Simulation summary

r²SCAN+rVV10 gives zincblende Al0.67Sc0.33N with 33.3% Ga cation substitution (fully relaxed Sc16Al16Ga16N48 supercell, one special quasi-random structure) an effective coordination number (ECN) of N of 3.9 and an average first-shell bond length of N of 1.970 Å.
harmonic transition-state theory on RPBE//rev-vdW-DF2 predicts that the reaction CH3C(CH2)CH2* + O* → CH3C(CH)CH2* + OH* on the W(110) surface has a log10 of the site-normalized forward rate constant in s⁻¹ at unit coverages, 200 °C of -1.1, a log10 of the site-normalized forward rate constant in s⁻¹ at unit coverages, 300 °C of 1.4, a log10 of the site-normalized forward rate constant in s⁻¹ at unit coverages, 400 °C of 3.1 and a log10 of the reverse rate constant in s⁻¹ at 300 °C, per site at unit coverages of 8.3.
dielectric-dependent range-separated hybrid r²SCAN predicts that Ge_Sn in a puckered SnS single layer without substrate (remark: the defect holds the carrier little better than the perfect sheet does; one charge is never the lowest in HSE06 (negative U); such values missed their lab check) has a (1+/0) charge transition level above the VBM of 0.30 eV, a (1+/0) charge transition level below the CBM of 2.78 eV and an ε(+1/0) vs. vacuum of -5.37 eV.
ωB97X-D3(BJ) predicts that gaseous IrH2F2⁺ (triplet, rearranged, cation of: difluorodihydridoiridium) has an energy of zero-point vibrations of 0.578 eV, a lowest harmonic vibrational frequency of 123 1/cm and a highest vibrational frequency in the harmonic approximation of 3844 1/cm.